Simulation summary

formula	space group	theory	result
HfTiRe₂	Fm3̄m	r2SCAN, quasi-harmonic to first order	mean linear thermal expansion coefficient at 300 K from r2SCAN 6.5 ×10⁻⁶ K⁻¹; mean αL (r²SCAN, 300–1000 K) 7.0 ×10⁻⁶ K⁻¹; r2SCAN-calculated mean Grüneisen constant at 300 K 1.78
TaRuSb	F4̄3m	r2SCAN, quasi-harmonic to first order	mean linear thermal expansion coefficient at 300 K from r2SCAN 5.7 ×10⁻⁶ K⁻¹; mean αL (r²SCAN, 300–1000 K) 6.0 ×10⁻⁶ K⁻¹; r2SCAN-calculated mean Grüneisen constant at 300 K 1.63
YZn₄Al₄P₈	P3̄m1	r2SCAN, quasi-harmonic to first order	mean linear thermal expansion coefficient at 300 K from r2SCAN 6.7 ×10⁻⁶ K⁻¹; mean αL (r²SCAN, 300–1000 K) 7.7 ×10⁻⁶ K⁻¹; r2SCAN-calculated mean Grüneisen constant at 300 K 0.92; r2SCAN thermal pressure coefficient at 300 K 1.66 MPa/K; linear thermal expansion coefficient along the a axis at 300 K (r2SCAN) 5.0 ×10⁻⁶ K⁻¹; axial thermal expansivity along b at T = 300 K from r²SCAN 5.0 ×10⁻⁶ K⁻¹
VCoB₃	Cmcm	r2SCAN, quasi-harmonic to first order	mean linear thermal expansion coefficient at 300 K from r2SCAN 6.1 ×10⁻⁶ K⁻¹; mean αL (r²SCAN, 300–1000 K) 8.1 ×10⁻⁶ K⁻¹; r2SCAN-calculated mean Grüneisen constant at 300 K 1.55; r2SCAN thermal pressure coefficient at 300 K 5.37 MPa/K
NbBeB	I4₁md	r2SCAN, quasi-harmonic to first order	mean linear thermal expansion coefficient at 300 K from r2SCAN 5.4 ×10⁻⁶ K⁻¹; mean αL (r²SCAN, 300–1000 K) 7.1 ×10⁻⁶ K⁻¹; r2SCAN-calculated mean Grüneisen constant at 300 K 1.41; r2SCAN thermal pressure coefficient at 300 K 3.72 MPa/K
EuTe₂	P4/nmm	r2SCAN+rVV10, quasi-harmonic to first order	mean linear thermal expansion coefficient at 300 K from r2SCAN 20.4 ×10⁻⁶ K⁻¹; r2SCAN-calculated mean Grüneisen constant at 300 K 2.02; r2SCAN thermal pressure coefficient at 300 K 2.74 MPa/K
Li₂BiSe₂Br	P3̄m1	r2SCAN, quasi-harmonic to first order	mean linear thermal expansion coefficient at 300 K from r2SCAN 43.4 ×10⁻⁶ K⁻¹; r2SCAN-calculated mean Grüneisen constant at 300 K 2.56; r2SCAN thermal pressure coefficient at 300 K 4.34 MPa/K
BaTaNbO₆	Pmc2₁	r2SCAN, quasi-harmonic to first order	mean linear thermal expansion coefficient at 300 K from r2SCAN 7.0 ×10⁻⁶ K⁻¹; mean αL (r²SCAN, 300–1000 K) 7.9 ×10⁻⁶ K⁻¹; r2SCAN-calculated mean Grüneisen constant at 300 K 1.08; r2SCAN thermal pressure coefficient at 300 K 2.48 MPa/K
CaB₂C₄	Amm2	r2SCAN, quasi-harmonic to first order	mean linear thermal expansion coefficient at 300 K from r2SCAN 4.2 ×10⁻⁶ K⁻¹; mean αL (r²SCAN, 300–1000 K) 5.8 ×10⁻⁶ K⁻¹; r2SCAN-calculated mean Grüneisen constant at 300 K 0.85; r2SCAN thermal pressure coefficient at 300 K 1.43 MPa/K
Zr₅Ir₃N	P6₃/mcm	r2SCAN, quasi-harmonic to first order	mean linear thermal expansion coefficient at 300 K from r2SCAN 9.4 ×10⁻⁶ K⁻¹; mean αL (r²SCAN, 300–1000 K) 9.9 ×10⁻⁶ K⁻¹; r2SCAN-calculated mean Grüneisen constant at 300 K 2.32; r2SCAN thermal pressure coefficient at 300 K 5.30 MPa/K
KCuTe	P63/mmc	r2SCAN+rVV10, quasi-harmonic to first order	mean linear thermal expansion coefficient at 300 K from r2SCAN 20.8 ×10⁻⁶ K⁻¹; r2SCAN-calculated mean Grüneisen constant at 300 K 1.30; r2SCAN thermal pressure coefficient at 300 K 1.86 MPa/K
SrCaPb₂Te₄	P4/mmm	r2SCAN, quasi-harmonic to first order	mean linear thermal expansion coefficient at 300 K from r2SCAN 21.7 ×10⁻⁶ K⁻¹; r2SCAN-calculated mean Grüneisen constant at 300 K 2.21